DFT results

Within DFT (LDA), orthorhombic Ag1 Al1 Ca2 [Cmcm] is found to have an E$_{form}$ of -0.30 eV atom⁻¹.
Within r²SCAN+rVV10, monoclinic O9 Sc1 Ta3 [C2/c] is found to have an E$_{form}$ of -3.06 eV atom⁻¹.
Within r²SCANh, Sr24W7SbO48 [P-1] is found to have an E$_{form}$ of -2.91 eV atom⁻¹.
Within DFT-r2SCAN, tetragonal Al2 Ga1 Ni5 [I4/mmm] is found to have an E$_{form}$ of -0.45 eV atom⁻¹.
monoclinic thulium carbodiimide was studied in DFT-r2SCAN, where its E$_{form}$ equals -0.96 eV atom⁻¹.
Cd5SeS4 [Cmc21] was studied in DFT-r2SCAN, where its E$_{form}$ equals -0.80 eV atom⁻¹.
orthorhombic perovskite terbium cobaltite was studied in r²SCANh, where its E$_{form}$ equals -2.67 eV atom⁻¹.
Within DFT-r2SCAN, orthorhombic Ga2 Ho1 Pd1 [Cmcm] is found to have an E$_{form}$ of -0.86 eV atom⁻¹.
Within DFT-r2SCAN, rhombohedral B36 Sc17 Te1 [R-3m] is found to have an E$_{form}$ of -0.79 eV atom⁻¹.
hexagonal B1 Co3 Cu1 Lu1 [P6/mmm] was studied in DFT-r2SCAN, where its E$_{form}$ equals -0.23 eV atom⁻¹.
Within DFT-r2SCAN, tetragonal Dy1 P3 Pd4 [P4/mmm] is found to have an E$_{form}$ of -0.80 eV atom⁻¹.
β-beryllium nitride was studied in r²SCAN+rVV10, where its E$_{form}$ equals -1.23 eV atom⁻¹. Experimentally, it has a formation enthalpy of -136.5 kcal/mol (β, hexagonal, 298 K).
Within r²SCAN+rVV10, LaBiOS2 [P4/nmm] is found to have an E$_{form}$ of -1.99 eV atom⁻¹.
Within DFT (LDA), ThCr2Si2C [P4/mmm] is found to have an E$_{form}$ of -0.56 eV atom⁻¹.
trigonal C1 Cr1 Ge1 V1 [P-3m1] was studied in DFT-r2SCAN, where its E$_{form}$ equals -0.30 eV atom⁻¹.
trigonal Cr1 La1 O6 Te1 [P-31c] was studied in r²SCAN+U, where its E$_{form}$ equals -2.40 eV atom⁻¹.